Simulation summary

At the scalar-relativistic Hartree-Fock level, an isolated pair of neutral Be and I atoms (lowest electronic state found, relative to the separate atoms) (remark: not checked against measurements) shows an interaction potential at an internuclear distance of 0.125 Å of 9678.4 eV, an interaction potential at an internuclear distance of 0.15 Å of 7072.1 eV, an interaction potential at an internuclear distance of 0.2 Å of 4178.1 eV, an interaction potential at an internuclear distance of 0.25 Å of 2636.6 eV, an interaction potential at an internuclear distance of 0.35 Å of 1210.2 eV and an interaction potential at an internuclear distance of 0.4 Å of 876.3 eV.
At the scalar-relativistic CCSD(T) level, an isolated Ne⁰–Al⁰ atom pair (lowest potential curve found, separated-atom asymptote set to zero) (remark: not checked against measurements) shows an interaction potential at an internuclear distance of 0.4 Å of 634.2 eV, an interaction potential at an internuclear distance of 0.45 Å of 466.3 eV, an interaction potential at an internuclear distance of 0.5 Å of 354.7 eV, an interaction potential at an internuclear distance of 0.6 Å of 226.3 eV, an interaction potential at an internuclear distance of 0.7 Å of 149.3 eV and an interaction potential at an internuclear distance of 0.8 Å of 88.36 eV.
At the scalar-relativistic Hartree-Fock level, an isolated Xe⁰–Au⁰ atom pair (lowest potential curve found, separated-atom asymptote set to zero) (remark: not checked against measurements) shows an interaction potential at an internuclear distance of 0.9 Å of 574.3 eV, an interaction potential at an internuclear distance of 1 Å of 365.9 eV, an interaction potential at an internuclear distance of 1.1 Å of 234.1 eV, an interaction potential at an internuclear distance of 1.2 Å of 151.1 eV, an interaction potential at an internuclear distance of 1.3 Å of 98.71 eV and an interaction potential at an internuclear distance of 1.4 Å of 65.22 eV.
According to scalar-relativistic LDA, an isolated N⁰–S⁰ atom pair (lowest potential curve found, separated-atom asymptote set to zero) (remark: not checked against measurements) has an interaction potential at an internuclear distance of 0.35 Å of 780.5 eV, an interaction potential at an internuclear distance of 0.4 Å of 552.9 eV, an interaction potential at an internuclear distance of 0.45 Å of 404.0 eV, an interaction potential at an internuclear distance of 0.5 Å of 304.0 eV, an interaction potential at an internuclear distance of 0.6 Å of 185.4 eV and an interaction potential at an internuclear distance of 0.7 Å of 115.2 eV.